Simulation summary

orthorhombic Al4PAs3 (Amm2), at a pressure of 6 GPa; PBEsol+D3; calculated energy band gap: 1.09 eV
cubic Ba2ZnSeO6 (Fm-3m); GW (G0W0 from r2SCAN); calculated energy band gap: 1.35 eV
hexagonal strontia (P63/mmc), initially wurtzite; PBEsol; calculated energy band gap: 2.62 eV [experiment: SrO (Fm-3m): band gap 5.77 eV]
hexagonal HfWRuC (P-6m2); WC; heat of formation: -0.32 eV per atom
orthorhombic Y2Sc2AlN5 (Immm); PET-OMat-S (machine-learned potential); atomic volume: 12.4 A^3/atom
rhombohedral potassium hexachloroniobate(V) (R-3), at a pressure of 8 GPa; optB88-vdW; calculated E_g (direct): 1.910 eV
CsWBr6 (R-3m), +4.5% biaxial strain in the (0001) plane; r2SCAN+SOC; DOS near E_F (about ±0.2 eV): 1.145 states/eV per atom; E_strained − E_unstrained: 7.274 meV per atom; mean in-plane stress σ_∥ (positive = tensile): 0.571 GPa
BiPTe2I2 (Pm); HSE06+D3(BJ); calculated energy band gap: 1.09 eV
orthorhombic PbCdO2 (Pnma), at a pressure of 8 GPa; r2SCAN; atomic volume: 14.9 A^3/atom
monoclinic Sn3WSSe7 (Pm); r2SCAN+rVV10; DOS near E_F (about ±0.4 eV): 0.264 states/eV per atom
tetragonal Ti2NbFe2Pd (I4/mmm); HSE06; DOS near E_F (about ±0.4 eV): 0.437 states/eV per atom
tetragonal CaNi3B (P4mm), keeping the CaPt3B lattice; r2SCAN+rVV10; calculated energy band gap: 0.00 eV